Task: estimate the DFT-PBEsol result for Zn2HfO4 (space group Pbam).
Answer: lowest optical phonon frequency at Γ (imaginary shown as negative) 45.00 cm-1, relative permittivity εr (electronic contribution, averaged over directions) 4.643, E_onset (α = 10 μm⁻¹) 4.141 eV, reflectance at 589 nm 15.09 %, n(589 nm) 2.270 and imaginary part of the refractive index at 589 nm 0.000

Q: What does r2SCAN+D3(BJ) give for a neutral S vacancy (site 2 of 4) in AgPS4 (space group P-1) (36-atom cell) (remark: doubtful: the moment doesn't fit the electron count, so bands are partly filled on this k-mesh)?
A: The net spin magnetization integrated over the cell is 1 μ_B and the largest single-site spin moment (m_max) is 0.117 μ_B.

Task: estimate the DFT (r2SCAN) result for a neutral Al vacancy (V_Al) (site 1 of 5) in Al7MgBa2 (space group P-4m2, #115) (supercell of 30 atoms).
Answer: average displacement of first-nearest-neighbor atoms away from the defect site 0.067 Å and displacement d_max of the most displaced host atom 0.100 Å

Q: What does hybrid DFT (HSE06) give for Zn2MgS3 (space group Imm2, #44)?
A: The E_form is -1.14 eV atom⁻¹.

Q: What does DFT-PBEsol give for S on the O site (S_O) in SrHOBr (space group C2/m, #12) (1 of 8 replaced)?
A: The unit-cell parameter a is 10.89 Å, the length of lattice vector b is 4.285 Å, the unit-cell edge length c is 7.358 Å, the mean shortest interatomic distance from the doping site is 1.356 Å and the relative variation of the volume per atom is 2.677 %.

Task: estimate the LAK result for HfSc4N4 (space group I4/m, #87) (remark: doubtful: it includes the strain energy of another functional's geometry).
Answer: E_form -1.81 eV atom⁻¹

Task: estimate the hybrid DFT (HSE06) result for Al on the Ge site (Al_Ge) in FeAg2GeSe4 (space group Pm, #6) (1 of 4 replaced) (remark: doubtful: the run may have ended in a false, metastable or unconverged electronic or spin state).
Answer: calculated HOMO-LUMO gap 0.000 eV, net spin magnetization integrated over the cell 0.000 μ_B and largest single-site spin moment (m_max) 3.577 μ_B

Q: What does DFT-PBEsol give for the NiPdCo4(110) surface (space group Amm2, #38) (film thickness 6.4 Å)?
A: The magnetization M is 1.36 Bohr magnetons per atom.

Q: What does HISS give for a neutral Ba vacancy in BaCuO2 (space group P3121) (36-atom cell)?
A: The mean density of states in a window of roughly ±0.4 eV centred on EF is 0.227 states/eV per atom.

Task: estimate the hybrid DFT (HSE06) result for Pd2Co7Fe3 (space group Pmmm, #47).
Answer: largest single-site spin moment (m_max) 3.307 μ_B

Q: What does DFT-PBEsol give for Cd substituting for Ag in Ag3AuSe2 (space group R32) (1 in 12)?
A: The substitution energy E_sub is -0.05 eV.

Task: estimate the DFT-PBEsol result for RhPS (space group P213, #198).
Answer: E_onset (α = 10 μm⁻¹) 1.874 eV, reflectance at 589 nm 52.30 %, n(589 nm) 5.687, n(193 nm) 1.541 and imaginary part of the refractive index at 193 nm 2.126